First-principles data

At the HSE06 level, Lu5FeAg4 in P4/mmm (remark: doubtful) shows a formation energy of -0.25 eV/atom.